According to r2SCAN+rVV10, Tl5LaBr8 (I-4) has a 6s orbital population per Tl atom (occupied states) of 1.9, an occupied Tl 6s band centre relative to the VBM of -3.54 eV, a 6p orbital population per Tl atom (occupied states) of 0.8, a 5d orbital population per La atom (occupied states) of 1.6, a 4f orbital population per La atom (occupied states) of 0.2 and an occupied La 4f band centre relative to the VBM of -1.49 eV. At the r2SCAN level, Ca3Cu8Ga3 (C2/m) shows a 3d orbital population per Cu atom (occupied states) of 9.8, a normalized first moment of the occupied Cu 3d projected density of states about EF of -3.12 eV, a 4s orbital population per Ga atom (occupied states) of 1.5, a normalized first moment of the occupied Ga 4s projected density of states about EF of -6.41 eV, a 4p orbital population per Ga atom (occupied states) of 2.9 and a normalized first moment of the occupied Ga 4p projected density of states about EF of -2.68 eV.